Computed values

- Mg$_5$STe$_4$ (I$\bar{4}$m2): r2SCAN50 computed minimum direct band gap 5.326 eV
- Ba$_5$Te$_3$SSe (Cm), [001]–[010] shear strain: +5.4%: LDA computed minimum direct band gap 1.744 eV
- CsMgBeCl$_5$ (P1): HSE06 computed minimum direct band gap 6.649 eV
- Sc2GaAlN4 (P3m1): HSE12s computed minimum direct band gap 4.100 eV
- BaSe2Te (Cc): LDA (remark: doubtful: it relaxed to a cell whose proportions differ from the given one's by over 8%) computed minimum direct band gap 1.347 eV
- SiS$_2$ (Pna2$_1$): HSE06 computed minimum direct band gap 4.307 eV
- MgIn$_2$SeS$_3$ (P1): r2SCAN computed minimum direct band gap 2.233 eV
- H4GeNCl3 (R3): PBEsol+D3(BJ) computed minimum direct band gap 2.154 eV